[r2SCAN shifted to the HSE06 gap] Cs2AuH5 (I4mm): refractive index at long wavelengths = 1.79, electronic permittivity = 3.19, refractive index at 589 nm = 1.89, birefringence at long wavelengths = 0.100, birefringence at 589 nm = 0.224, onset of direct absorption at 1 per μm = 2.32 eV
[r2SCAN+U+rVV10 shifted to the HSE06 gap] NiTa2F12 (P-1): refractive index at long wavelengths = 1.58, electronic permittivity = 2.49, refractive index at 589 nm = 1.59, birefringence at long wavelengths = 0.020, birefringence at 589 nm = 0.021, Abbe number = 60
[r2SCAN shifted to the HSE06 gap] B4CuO7 (No. 63): refractive index at long wavelengths = 1.75, electronic permittivity = 3.06, refractive index at 589 nm = 1.77, birefringence at long wavelengths = 0.101, birefringence at 589 nm = 0.117, Abbe number = 57
[r2SCAN shifted to the HSE06 gap] Li4ZnN3H3 (Imm2): refractive index at long wavelengths = 1.91, electronic permittivity = 3.63, refractive index at 589 nm = 1.95, birefringence at long wavelengths = 0.097, birefringence at 589 nm = 0.129, Abbe number = 25
[r2SCAN+rVV10 shifted to the HSE06 gap] CuPu2Se4Tl (No. 63): refractive index at long wavelengths = 2.89, electronic permittivity = 8.36, refractive index at 589 nm = 3.08, birefringence at long wavelengths = 0.131, birefringence at 589 nm = 0.302, onset of direct absorption at 1 per μm = 1.42 eV
[r2SCAN shifted to the HSE06 gap + SOC] Cs2TlBiO4 (I-4): refractive index at long wavelengths = 2.22, electronic permittivity = 4.93, refractive index at 589 nm = 2.94, birefringence at long wavelengths = 0.113, birefringence at 589 nm = 0.000, onset of direct absorption at 1 per μm = 1.93 eV
[r2SCAN shifted to the HSE06 gap] CoLa3O6S3W (No. 176): refractive index at long wavelengths = 2.61, electronic permittivity = 6.83, refractive index at 589 nm = 3.46, birefringence at long wavelengths = 0.160, birefringence at 589 nm = 0.381, onset of direct absorption at 1 per μm = 2.06 eV
[r2SCAN shifted to the HSE06 gap + SOC] AlBi2Rb3 (No. 72): refractive index at long wavelengths = 3.17, electronic permittivity = 10.1, refractive index at 589 nm = 3.09, birefringence at long wavelengths = 0.265, birefringence at 589 nm = 0.652, onset of direct absorption at 1 per μm = 0.42 eV
[r2SCAN+U shifted to the HSE06 gap] Na2Ba6Mn2Ru2O17 (P63/mmc): refractive index at long wavelengths = 2.09, electronic permittivity = 4.36, refractive index at 589 nm = 2.19, birefringence at long wavelengths = 0.097, birefringence at 589 nm = 0.140, Abbe number = 11
[r2SCAN+rVV10 shifted to the HSE06 gap] CrCsP2S6Se (No. 5): refractive index at long wavelengths = 2.26, electronic permittivity = 5.10, refractive index at 589 nm = 2.38, birefringence at long wavelengths = 0.216, birefringence at 589 nm = 0.280, Abbe number = 13
[r2SCAN shifted to the HSE06 gap] BrO2SbSr (No. 63): refractive index at long wavelengths = 2.02, electronic permittivity = 4.06, refractive index at 589 nm = 2.07, birefringence at long wavelengths = 0.107, birefringence at 589 nm = 0.115, Abbe number = 27
[r2SCAN shifted to the HSE06 gap] K3PaV2S6 (C2/m): refractive index at long wavelengths = 2.35, electronic permittivity = 5.54, refractive index at 589 nm = 2.60, birefringence at long wavelengths = 0.282, birefringence at 589 nm = 0.483, onset of direct absorption at 1 per μm = 2.45 eV
[r2SCAN shifted to the HSE06 gap] BrO3TiY (No. 12): refractive index at long wavelengths = 2.07, electronic permittivity = 4.28, refractive index at 589 nm = 2.12, birefringence at long wavelengths = 0.074, birefringence at 589 nm = 0.083, Abbe number = 28
[r2SCAN+U shifted to the HSE06 gap] CoO3Rb3 (No. 176): refractive index at long wavelengths = 1.70, electronic permittivity = 2.89, refractive index at 589 nm = 1.75, birefringence at long wavelengths = 0.158, birefringence at 589 nm = 0.195, Abbe number = 18
[r2SCAN+rVV10 shifted to the HSE06 gap] CsK3Na2Sb2 (No. 156): refractive index at long wavelengths = 2.56, electronic permittivity = 6.53, refractive index at 589 nm = 3.50, birefringence at long wavelengths = 0.055, birefringence at 589 nm = 0.335, onset of direct absorption at 1 per μm = 1.17 eV
[r2SCAN+rVV10 shifted to the HSE06 gap] Cl6InRbTh (No. 163): refractive index at long wavelengths = 1.77, electronic permittivity = 3.12, refractive index at 589 nm = 1.81, birefringence at long wavelengths = 0.041, birefringence at 589 nm = 0.042, Abbe number = 24
[r2SCAN shifted to the HSE06 gap] O4PtSr2 (No. 55): refractive index at long wavelengths = 2.14, electronic permittivity = 4.60, refractive index at 589 nm = 2.23, birefringence at long wavelengths = 0.216, birefringence at 589 nm = 0.248, onset of direct absorption at 1 per μm = 2.77 eV
[r2SCAN shifted to the HSE06 gap] Ag2F8HfRb (No. 12): refractive index at long wavelengths = 1.89, electronic permittivity = 3.58, refractive index at 589 nm = 1.39, birefringence at long wavelengths = 0.910, birefringence at 589 nm = 0.364, onset of direct absorption at 1 per μm = 0.95 eV
[r2SCAN shifted to the HSE06 gap] CsF8GaPb2 (No. 2): refractive index at long wavelengths = 1.66, electronic permittivity = 2.75, refractive index at 589 nm = 1.68, birefringence at long wavelengths = 0.034, birefringence at 589 nm = 0.035, Abbe number = 44
[r2SCAN shifted to the HSE06 gap] Fr2Np2O7 (No. 12): refractive index at long wavelengths = 1.92, electronic permittivity = 3.69, refractive index at 589 nm = 1.97, birefringence at long wavelengths = 0.128, birefringence at 589 nm = 0.149, Abbe number = 24
[r2SCAN+rVV10 shifted to the HSE06 gap] AtCl2Cs3 (No. 164): refractive index at long wavelengths = 1.68, electronic permittivity = 2.81, refractive index at 589 nm = 1.71, birefringence at long wavelengths = 0.011, birefringence at 589 nm = 0.012, Abbe number = 29
[r2SCAN+rVV10 shifted to the HSE06 gap] LaCmO2Br2 (No. 99): refractive index at long wavelengths = 2.09, electronic permittivity = 4.37, refractive index at 589 nm = 2.13, birefringence at long wavelengths = 0.049, birefringence at 589 nm = 0.052, Abbe number = 36
[r2SCAN shifted to the HSE06 gap] pyrochlore Eu2O7Sn2: refractive index at long wavelengths = 1.98, electronic permittivity = 3.91, refractive index at 589 nm = 2.04, Abbe number = 18, onset of direct absorption at 1 per μm = 3.21 eV, computed onset above band gap = 0.15 eV
[r2SCAN+rVV10 shifted to the HSE06 gap] Cl2EuH6N2 (No. 12): refractive index at long wavelengths = 1.57, electronic permittivity = 2.47, refractive index at 589 nm = 1.60, birefringence at long wavelengths = 0.080, birefringence at 589 nm = 0.101, Abbe number = 23